Crystal, Symmetry, Case, Theory, Result
ScAgGa, Immm, "(100) surface, 6.7 Å film", hybrid DFT (HSE06), density of states within about 0.2 eV of the Fermi level 0.699 states/eV per atom
FePt5, P4/mmm, -, hybrid DFT (HSE06), density of states within about 0.2 eV of the Fermi level 0.567 states/eV per atom; spin polarisation near the Fermi level -41.99 %; largest spin moment on one atom 3.542 μB
Fe, R-3m, "(0001) surface, 3.9 Å film", BEEF-vdW, density of states within about 0.2 eV of the Fermi level 2.197 states/eV per atom
Y4HfN5, I4/m, "(110) surface, 10.7 Å film", HSE12s, density of states within about 0.2 eV of the Fermi level 0.249 states/eV per atom